Calculated properties

HSE06 gives YSO (space group Cm, #8) an avg. 1NN shell distance (O site) of 2.215 angstrom.
r2SCAN+D3(BJ) predicts that C3HClO3 (space group P21/c) has an avg. 1NN shell distance (O site) of 1.336 angstrom.